Simulation summary

Formula, Symmetry, System, Method, Remark, Result
pyrite-type ruthenium diselenide, -, substitutional bromine on the selenium site, r²SCAN with HSE06 band edges, -, transition level above valence band (+1/0) 1.25 eV; transition level below conduction band (+1/0) 0.01 eV
tetragonal germania, -, substitutional sulfur on the oxygen site, HSE06, -, transition level above valence band (+1/0) 1.34 eV; transition level below conduction band (+1/0) 2.39 eV
zinc blende Si0.5Ge0.5, #216, "substitutional phosphorus on the germanium site adjacent to substitutional arsenic on the silicon site, alloy with ordered site occupancy", HSE06, As_Si–P_Ge(+2) can rearrange into a lower defect; As_Si–P_Ge can rearrange into a lower defect, transition level above valence band (+2/+1) 0.33 eV; transition level below conduction band (+2/+1) 0.77 eV
monoclinic YCuSe2, #12, substitutional magnesium on the yttrium site, r²SCAN with HSE06 band edges, -, transition level above valence band (0/-1) 0.04 eV; transition level below conduction band (0/-1) 1.93 eV
cubic ordered Cd0.125Zn0.875Se, #216, interstitial hydrogen, DD-RSH-CAM, -, transition level above valence band (+1/-1) 1.97 eV; transition level below conduction band (+1/-1) 0.86 eV
trigonal CsSb(PO4)2, #147, substitutional thulium on the antimony site, r²SCAN with HSE06 band edges, further charges may be stable; 4f levels left out, transition level above valence band (-1/-2) 2.59 eV; transition level below conduction band (-1/-2) 2.65 eV
monoclinic PdP2 (palladium diphosphide), #15, substitutional silicon on the phosphorus site, r²SCAN with HSE06 band edges, -, transition level above valence band (0/-1) 0.02 eV; transition level below conduction band (0/-1) 0.98 eV
rhombohedral GeSb2Te4 (GST124), #160, native germanium interstitial, HSE06, -, transition level above valence band (+2/+1) 0.40 eV; transition level below conduction band (+2/+1) 0.00 eV; transition level above valence band (+1/0) 0.40 eV; transition level below conduction band (+1/0) 0.00 eV
delafossite CuAlO2, R-3m, Mg on Cu's site, HSE06, -, transition level above valence band (+1/0) 2.50 eV; transition level below conduction band (+1/0) 0.99 eV; transition level above valence band (0/-1) 3.22 eV; transition level below conduction band (0/-1) 0.26 eV
titanite-type CaAlTaO5, -, antisite aluminum on the calcium sublattice, r²SCAN with HSE06 band edges, -, transition level above valence band (+1/0) 4.54 eV; transition level below conduction band (+1/0) 1.01 eV; transition level above valence band (0/-1) 4.57 eV; transition level below conduction band (0/-1) 0.98 eV
low quartz (silica), -, substitutional zirconium on the silicon site, HSE06, -, transition level above valence band (0/-1) 7.50 eV; transition level below conduction band (0/-1) 0.28 eV
trigonal AgScP2Se6, #163, substitutional arsenic on the selenium site, HSE06, -, transition level above valence band (+1/0) 0.14 eV; transition level below conduction band (+1/0) 2.24 eV; transition level above valence band (0/-1) 0.86 eV; transition level below conduction band (0/-1) 1.53 eV